[DFT-HSE06] 4H-SiC (P6₃mc), B substituting for C, 4H polytype, charge 0, spin 1/2, on the quasi-cubic site of C, about C1 symmetry, nucleus: C with 4 Si at 1.89 to 1.91 Å, 3.06 Å from the atom with the most spin, mean of 2 alike: isotropic ¹³C hyperfine coupling a = 17.1 MHz, axial ¹³C hyperfine coupling b (A∥ = a + 2b) = 11.0 MHz, net spin on the atom (in its Voronoi cell) = 0.100 electrons, net s spin on the atom (in its PAW sphere) = 0.004 electrons, net p spin on the atom (in its PAW sphere) = 0.060 electrons